At the DD-r²SCANH level, KLaO2 (P63/mmc) shows a calculated widest gap near the Fermi level of 6.563 eV and a calculated gap between filled and empty levels of 6.563 eV.
At the DFT (PBEsol) level, a (100)-oriented film of Rh3Cr (film thickness ~8 Å) shows a density of states within about 0.2 eV of the Fermi level of 1.466 states/eV per atom, a spin polarisation near the Fermi level of 16.92 % and a largest spin moment on one atom of 2.586 μB.
According to r2SCAN meta-GGA, a mercury-for-aluminum substitution (site 2 of 3) in tetragonal Al3MoTi4 (P4/mmm, No. 123) (substituted fraction x = 1/12) has a density of states within about 0.4 eV of the Fermi level of 0.782 states/eV per atom.
At the OFR2 level, orthorhombic GaPt2Mg (Fmmm, No. 69) shows a density of states within about 0.4 eV of the Fermi level of 0.236 states/eV per atom.
According to r²SCAN+rVV10, a niobium-for-molybdenum substitution (site 1 of 3) in monoclinic Mo3WS6Te2 (Pm, No. 6) (substituted fraction x = 1/6) has a lattice constant a of 5.666 Å, a lattice constant b of 3.294 Å, a lattice constant c of 12.96 Å, a mean distance from the doped site to its 6 nearest neighbours of 2.539 Å and a change in volume per atom of 0.369 %.
At the BEEF-vdW level, As substituting for Sn in Ti3Sn (Pm-3m) (1 in 8) shows a substitution energy of -0.7 eV.
According to r²SCAN+SOC, a (11-20)-oriented rhombohedral GaInAg2Ca4 surface (R-3m, No. 166) (10.4 Å thick film) has a density of states within about 0.2 eV of the Fermi level of 0.673 states/eV per atom.
According to HISS, a (100)-oriented tetragonal Bi2Sc2Sr2S surface (I4/mmm, No. 139) (7.3 Å thick film) has a work function of 3.0 eV.